The (001) surface of Sr8Ca [I4/mmm] (11.8 Å film) was studied in hybrid DFT (HSE06), where its calculated bandgap equals 0.0 eV. Within DFT (LDA), CaSnZnCdO4 [Pm, #6] is found to have a calculated bandgap of 0.8 eV. Within HSE06+D3, AuHS [Aem2, #39] is found to have a calculated bandgap of 3.0 eV. Within hybrid DFT (HSE06), MgYRh4Sb2 [R-3m, #166] is found to have a calculated bandgap of 0.0 eV. a SrTcO3(110) slab [C2/m, #12] (10.4 Å thick film) was studied in HISS, where its calculated bandgap equals 2.2 eV. Bi2Sb2As3P [Cm, #8] was studied in hybrid DFT (HSE06), where its calculated bandgap equals 0.0 eV. Within hybrid DFT (HSE06), a Pb2FeBiO6(010) slab [C2/m, #12] (8.5 Å thick film) (remark: not the ground state) is found to have a calculated bandgap of 1.8 eV. Mg4La4Bi3SbO2 [Amm2, #38] was studied in DFT (r2SCAN), where its calculated bandgap equals 0.0 eV. Within hybrid DFT (HSE06), the (100) surface of Cd2SnSiP4 [I-4] (8.6 Å film) is found to have a calculated bandgap of 1.4 eV. A (100) film of VWRu (about 8 Å thick) was studied in PBEsol+DMFT, where its calculated bandgap equals 0.0 eV. a Ta4Al2CN(11-20) slab [P-3m1, #164] (7.5 Å thick film) was studied in hybrid DFT (HSE06), where its calculated bandgap equals 0.0 eV. HfZr3Au2 [P4mm, #99] was studied in hybrid DFT (HSE06), where its calculated bandgap equals 0.0 eV. Within vdW-DF, CrFeCoGa [F-43m, #216] is found to have a calculated bandgap of 0.0 eV. Within hybrid DFT (HSE06), a Hf4RhPd(100) slab [Cmmm, #65] (4.6 Å thick film) is found to have a calculated bandgap of 0.0 eV. Within HSE06+D3(BJ), a 2D sheet of TaTi2Sn2Se10 [C2/m, #12] (2 monolayers) is found to have a calculated bandgap of 0.0 eV. SmRhO3 [Pnma, #62] was studied in DFT-PBEsol, where its calculated bandgap equals 0.0 eV. a PbCdOCl2(010) slab [P21/c, #14] (6.0 Å thick film) was studied in DFT (r2SCAN), where its calculated bandgap equals 3.9 eV. CsK5H4F2 [C2/m] was studied in hybrid DFT (HSE06), where its calculated bandgap equals 4.5 eV. Within hybrid DFT (HSE06), a Fe3Co2Pt(10-10) slab [P-3m1, #164] (3.5 Å thick film) is found to have a calculated bandgap of 0.0 eV. Within hybrid DFT (HSE06), Na2O [P42/mnm, #136] is found to have a calculated bandgap of 2.4 eV. Within hybrid DFT (HSE06), CdSn2S3 [I4/mmm, #139] is found to have a calculated bandgap of 0.0 eV. Sn3S3Se2Te [Cm, #8] was studied in HSE12s+SOC, where its calculated bandgap equals 0.5 eV. Within hybrid DFT (HSE06), a TaMoN(010) slab [Cm, #8] (7.3 Å thick film) is found to have a calculated bandgap of 0.0 eV. Within DFT (r2SCAN), the (100) surface of TaRuCu2 [I4/mmm] (5.4 Å film) is found to have a calculated bandgap of 0.0 eV. Within hybrid DFT (HSE06), a half-Heusler ZrNiBi(110) slab (6.6 Å thick film) is found to have a calculated bandgap of 0.0 eV. RbCaBrI2 [P21/m, #11] was studied in hybrid DFT (HSE06), where its calculated bandgap equals 5.0 eV. Within PBEsol+U, CaHfV2O8 [I-4m2, #119] is found to have a calculated bandgap of 2.8 eV. Measurements on Zn0.8Mg0.2O (alloy, wurtzite, P63mc) find an optical gap of 3.75 eV (film, 300 K, nominal composition, Mg fraction 0.1725 by EDX, Tauc plot of absorption). Within DFT-PBEsol, MgZn4O5 [Immm, #71] is found to have a calculated bandgap of 1.3 eV. a Nb2PdAl3(10-10) slab [P63/mmc, #194] (13.5 Å thick film) was studied in DFT (r2SCAN), where its calculated bandgap equals 0.0 eV. Within HSE12s, Fe5Pt2PdNi2 [Pmmm, #47] is found to have a calculated bandgap of 0.0 eV. a NbMo4(010) slab [Fmmm, #69] (9.0 Å thick film) was studied in hybrid DFT (HSE06), where its calculated bandgap equals 0.0 eV. Within DFT (r2SCAN), NaLiZnTe2 [P3m1, #156] is found to have a calculated bandgap of 1.4 eV.